Formula; Symmetry; Theory; Electronic density of states N(EF) with SO coupling [per eV per atom]
monoclinic Ca2Au2In3Ga; #8; DFT-r2SCAN; 0.28